Computed values

1. Cs4KRb3Te4 (P-43m): PBEsol Voigt–Reuss–Hill shear modulus 4.64 GPa, Hill-averaged Young's modulus 12.33 GPa, highest zone-center phonon frequency of the computed cell 88.20 cm⁻¹, enthalpy of mixing ΔH_mix from the F-43m end members CsRbTe and CsKTe 0.317 meV/atom, Poisson's ratio ν_H in the Hill approximation 0.330, v_L (polycrystal) 2.285 km s⁻¹
2. Sc6BiSbPS3 (C2, no. 5): PET-OMAD-S (machine-learned potential) Voigt–Reuss–Hill shear modulus 48.31 GPa, Hill-averaged Young's modulus 122.0 GPa, highest zone-center phonon frequency of the computed cell 323.5 cm⁻¹, enthalpy of mixing ΔH_mix from the C2/m end members Sc6Bi2PS3 and Sc6Sb2PS3 0.579 meV/atom, Poisson's ratio ν_H in the Hill approximation 0.263, v_L (polycrystal) 5.448 km s⁻¹
3. Al2S2Se (I41md): PET-OMAD-S (machine-learned potential) Voigt–Reuss–Hill shear modulus 21.03 GPa, Hill-averaged Young's modulus 50.68 GPa, elastic constant C11 69.19 GPa, elastic constant C12 9.74 GPa, elastic constant C13 13.27 GPa, elastic constant C33 49.07 GPa
4. ZrTi2O (Imma, no. 74): SevenNet-l3i5 (machine-learned potential) (remark: doubtful: the cells may differ in a second way, such as a distortion that only some of them made, so their differences needn't come from the stated change) Voigt–Reuss–Hill shear modulus 37.63 GPa, Hill-averaged Young's modulus 100.8 GPa, highest zone-center phonon frequency of the computed cell 402.6 cm⁻¹, enthalpy of mixing ΔH_mix from the R-3c end members Zr3O and Ti3O 5.984 meV/atom
5. Ta5Nb2 (R-3m, no. 166): PET-OMAD-S (machine-learned potential) Voigt–Reuss–Hill shear modulus 21.12 GPa, Hill-averaged Young's modulus 60.78 GPa, elastic constant C11 194.9 GPa, elastic constant C12 153.6 GPa, elastic constant C13 150.8 GPa, elastic constant C33 196.9 GPa
6. ZnNiO2 (Pmmm, no. 47): SevenNet-0 (machine-learned potential) Voigt–Reuss–Hill shear modulus 59.97 GPa, Hill-averaged Young's modulus 161.9 GPa, highest zone-center phonon frequency of the computed cell 511.9 cm⁻¹, Poisson's ratio ν_H in the Hill approximation 0.350, v_L (polycrystal) 6.262 km s⁻¹, polycrystalline transverse sound velocity 3.011 km s⁻¹
7. GaAl3P3N (Pmm2, no. 25): PET-OMAD-S (machine-learned potential) Voigt–Reuss–Hill shear modulus 49.35 GPa, Hill-averaged Young's modulus 127.0 GPa, Poisson's ratio ν_H in the Hill approximation 0.286, Vickers hardness predicted by an empirical model 7.451 GPa, v_L (polycrystal) 7.296 km s⁻¹, polycrystalline transverse sound velocity 3.992 km s⁻¹
8. Co2GaGe (Fm-3m, no. 225): MACE-MPA-0 (machine-learned potential) Voigt–Reuss–Hill shear modulus 51.25 GPa, Hill-averaged Young's modulus 140.9 GPa, elastic constant C11 229.3 GPa, elastic constant C12 165.4 GPa, elastic constant C44 70.32 GPa, Poisson's ratio ν_H in the Hill approximation 0.374
9. Pb3SiGe4 (Pmm2): PET-MAD-S 1.6 (machine-learned potential) Voigt–Reuss–Hill shear modulus 21.52 GPa, Hill-averaged Young's modulus 56.39 GPa, highest zone-center phonon frequency of the computed cell 340.4 cm⁻¹, enthalpy of mixing ΔH_mix from the Pmm2 end members Pb3Ge5 and Pb3Si5 3.254 meV/atom, Poisson's ratio ν_H in the Hill approximation 0.310, v_L (polycrystal) 3.411 km s⁻¹
10. Zn7Se6Te (Imm2): Stillinger-Weber (force field) Voigt–Reuss–Hill shear modulus 30.40 GPa, Hill-averaged Young's modulus 79.59 GPa, Poisson's ratio ν_H in the Hill approximation 0.309, v_L (polycrystal) 4.550 km s⁻¹, polycrystalline transverse sound velocity 2.392 km s⁻¹, Debye characteristic temperature from elastic data 277.5 K
11. CuMn2As2O8 (P-1, no. 2): PBEsol Voigt–Reuss–Hill shear modulus 26.73 GPa, Hill-averaged Young's modulus 71.50 GPa, maximum site-projected spin moment 3.893 Bohr magnetons, Poisson's ratio ν_H in the Hill approximation 0.338, v_L (polycrystal) 4.859 km s⁻¹, polycrystalline transverse sound velocity 2.405 km s⁻¹
12. MgAl2GeO6 (R3, no. 146): SevenNet-0+D3(BJ) (machine-learned potential) Voigt–Reuss–Hill shear modulus 113.9 GPa, Hill-averaged Young's modulus 288.8 GPa, elastic constant C11 383.5 GPa, elastic constant C12 151.0 GPa, elastic constant C13 109.8 GPa, elastic constant C33 362.8 GPa
13. Au5In (C2/m, no. 12): PET-OMat-S (machine-learned potential) Voigt–Reuss–Hill shear modulus 11.09 GPa, Hill-averaged Young's modulus 32.24 GPa, Poisson's ratio ν_H in the Hill approximation 0.453, v_L (polycrystal) 2.811 km s⁻¹, polycrystalline transverse sound velocity 0.823 km s⁻¹, Debye characteristic temperature from elastic data 105.4 K
14. Co4Pd3Pt (I4/mmm, no. 139): MACE-MPA-0 (machine-learned potential) Voigt–Reuss–Hill shear modulus 93.55 GPa, Hill-averaged Young's modulus 241.4 GPa, highest zone-center phonon frequency of the computed cell 228.7 cm⁻¹, Poisson's ratio ν_H in the Hill approximation 0.290, v_L (polycrystal) 5.224 km s⁻¹, polycrystalline transverse sound velocity 2.841 km s⁻¹
15. CsKSb2O4 (C2): SevenNet-l3i5+D3(BJ) (machine-learned potential) (remark: doubtful: it relaxed to a cell whose proportions differ from the given one's by over 8%) Voigt–Reuss–Hill shear modulus 10.23 GPa, Hill-averaged Young's modulus 26.48 GPa, highest zone-center phonon frequency of the computed cell 641.4 cm⁻¹, enthalpy of mixing ΔH_mix from the C2/c end members CsSbO2 and KSbO2 24.41 meV/atom, Poisson's ratio ν_H in the Hill approximation 0.295, v_L (polycrystal) 2.783 km s⁻¹
16. ordered Cd0.25Hg0.75Te0.25S0.25Se0.5 (Amm2, no. 38): Stillinger-Weber (force field) Voigt–Reuss–Hill shear modulus 20.21 GPa, Hill-averaged Young's modulus 53.71 GPa, Poisson's ratio ν_H in the Hill approximation 0.329, v_L (polycrystal) 3.252 km s⁻¹, polycrystalline transverse sound velocity 1.642 km s⁻¹, Debye characteristic temperature from elastic data 179.3 K